{"formula": "tetragonal AlNbZr", "sg": "I4/mmm", "xc": "GGA-PBEsol", "D(E) averaged from about 0.4 eV below to about 0.4 eV above EF [states/eV per atom]": 0.824, "highest Γ-point phonon frequency of the simulation cell [cm⁻¹]": 337.8}
{"formula": "rhombohedral GaCdAsO", "sg": "R3m", "xc": "HSE06 hybrid DFT", "lowest optical-branch frequency at the BZ center (negative for an imaginary mode) [cm⁻¹]": 61.06}